Computed values

Co_i in amorphous SiO2, charge state q = +2, lowest-energy site per supercell, averaged over supercells by DFT-r2SCAN (remark: this method missed its lab check; a learned potential made the glass) -> shortest interatomic distance from Co 1.99 Å
an extra Co atom in amorphous Si3N4, charge +3, mean over cells' lowest sites by DFT-r2SCAN (remark: this method missed its lab check; a learned potential made the glass; charge or spin leaves the guest in some cells; the guest binds to a flaw of the glass in some cells; an electronic state is unsure) -> shortest interatomic distance from Co 1.93 Å
Ru in No. 194, Co on Ru's site at the prismatic ⟨a⟩ edge dislocation, dislocation with 1/3⟨11-20⟩ Burgers vector on the (1-100) slip plane, line sense along [0001], supercell length 8.5 Å per defect along the line by DFT-PBEsol -> Co nearest-neighbour distance in bulk 2.61 Å, net charge on the cobalt atom from Löwdin population analysis, in the bulk 0.36 e
Co_i in amorphous HfSiO4, charge state q = +1, lowest-energy site per supercell, averaged over supercells by DFT-r2SCAN (remark: this method missed its lab check; a learned potential made the glass) -> shortest interatomic distance from Co 1.96 Å
Ge in No. 227, interstitial Co at the Lomer edge dislocation, Burgers vector 1/2⟨110⟩, line along ⟨110⟩, glide plane (001), core structure: 5/7 ring, one defect per 16.1 Å of line by DFT-r2SCAN (remark: the crystal between the cell's cores is strongly sheared) -> nearest-neighbor distance of Co in bulk, q = +1 2.52 Å, Löwdin partial charge of Co in the bulk for the +1 charge state 0.80 e, Hirshfeld magnetic moment of Co in the bulk in charge state +1 1.75 Bohr magnetons
Si in Fd-3m, Co on Si's site at the Frank partial of interstitial type, Burgers vector 1/3⟨111⟩, line along ⟨110⟩, fault plane (111), core structure: 5/7 ring, with every atom fourfold, one defect per 15.4 Å of line by DFT-r2SCAN -> shortest interatomic distance to Co at the core in charge state 0 2.16 Å, net atomic charge of Co at the dislocation core from Löwdin population analysis, charge state 0 0.48 e, m_Hirshfeld(Co) at the dislocation core, q = 0 0.70 Bohr magnetons, distance of the lowest-energy site from the dislocation core centre, charge state 0 0.8 Å, percentage excess in Voronoi volume, in the pristine core, at its preferred site in charge state 0 -3.9 %
RuAl in No. 221, Co on Ru's site at the antiphase boundary on (110), displacement vector 1/2[1-11], after lateral displacement from the ideal structure by DFT-r2SCAN -> nearest-neighbour distance of Co at the site closest to the fault plane 2.571 Å, distance between Co and its closest neighboring atom, far from the fault 2.55 Å, V_rel (far from the fault) -3.1 Å3
Co_i in amorphous CaMgSi2O6, charge state q = +1, lowest-energy site per supercell, averaged over supercells by DFT-r2SCAN (remark: this method missed its lab check; a learned potential made the glass) -> shortest interatomic distance from Co 1.94 Å